[PBEsol] ordered In0.5Ga0.5P in No. 156: lowest zone-centre optic mode frequency (negative when imaginary) = 44.96 1/cm
[PBEsol] Ti2ZrHfO8 in No. 25, ε_[001] = +2.4%, uniaxial: lowest zone-centre optic mode frequency (negative when imaginary) = -128.9 1/cm
[MACE-MPA-0 (machine-learned potential)] InGaSb2N4 in Pm: lowest zone-centre optic mode frequency (negative when imaginary) = 41.08 1/cm
[LDA] fluorite-type cobalt disilicide, -1.5% biaxial strain parallel to (001): lowest zone-centre optic mode frequency (negative when imaginary) = 332.1 1/cm
[PBE] Al5Nb in No. 182, ε_[0001] = +0.8%, uniaxial: lowest zone-centre optic mode frequency (negative when imaginary) = 115.0 1/cm
[MACE-MPA-0+D3(BJ) (machine-learned potential)] Ti2AlCuO6 in No. 146: lowest zone-centre optic mode frequency (negative when imaginary) = 84.35 1/cm
[GFN1-xTB (tight binding)] ordered AlP0.6As0.4 in No. 119: lowest zone-centre optic mode frequency (negative when imaginary) = 56.72 1/cm
[PBEsol] α-germanium telluride in No. 160, -1.5% biaxial strain parallel to (11-20): lowest zone-centre optic mode frequency (negative when imaginary) = 63.19 1/cm
[PBEsol] NbZrCN in No. 123, ε_[001] = -1%, uniaxial: lowest zone-centre optic mode frequency (negative when imaginary) = 205.1 1/cm
[PBEsol] half-Heusler SnCoNb, biaxially strained by +1.5% in the (001) plane, cell otherwise fixed: lowest zone-centre optic mode frequency (negative when imaginary) = 196.9 1/cm
[PET-OMAD-S+D3(BJ) (machine-learned potential)] monoclinic InSe in C2/m, +0.75% biaxial strain in the (010) plane: lowest zone-centre optic mode frequency (negative when imaginary) = 41.43 1/cm
[PET-OMAD-S (machine-learned potential)] Hf5SiN8 in No. 216: lowest zone-centre optic mode frequency (negative when imaginary) = 60.05 1/cm